{"compound": "InAlN2", "space_group": "P3m1", "system": "neutral Al-on-In antisite, 36-atom cell", "method": "PBE0@PBE", "calculated widest gap near the Fermi level [eV]": 2.878, "calculated gap between filled and empty levels [eV]": 2.878, "observed": "Al0.5In0.5N (alloy, wurtzite, P63mc): optical gap 2.56 eV (film, sputtered on sapphire, degenerate n-type 10^20-10^21 cm-3, Burstein-Moss shifted)"}